First-principles data

At the r²SCAN level, CsNb$_{4}$O$_{10}$ [P2$_{1}$/c, monoclinic] shows a shear modulus of elasticity of 21 GPa and a Young modulus of 54 GPa.
According to HSE, YIn$_{5}$(BO$_{3}$)$_{6}$ [P$\bar{3}$, trigonal] has a theoretical band gap of 4.8 eV.
At the r2SCAN+rVV10 level, Al$_{4}$BiSb$_{3}$ [Pmn2$_{1}$, orthorhombic] shows a shear modulus of elasticity of 30 GPa and a Young modulus of 76 GPa.
At the HSE level, Y$_{2}$(CN$_{2}$)$_{3}$ [C2/m, monoclinic] shows a theoretical band gap of 3.6 eV.
According to r2SCAN0, Ba$_{7}$Ca$_{8}$ZnO$_{16}$ [Pm, monoclinic] has a ρ of 4.79 g/cc and an energy relative to competing phases of 123 meV per atom.
According to r²SCAN, TiNbCN [P4/mmm, tetragonal] has a ρ of 6.63 g/cc, an energy relative to competing phases of 68 meV per atom, an atomization energy per atom of 7.09 eV/atom and a N(E$_{F}$) of 0.38 per eV per atom.
According to r2SCAN+rVV10, CsAuIn$_{2}$S$_{4}$ [P$\bar{3}$m1, trigonal] has a magnetic moment of 0.0 μ_B/atom.
According to r²SCAN, B$_{37}$N$_{35}$ [Cm, monoclinic] has a ρ of 2.20 g/cc, an energy relative to competing phases of 60 meV per atom and an atomization energy per atom of 6.79 eV/atom.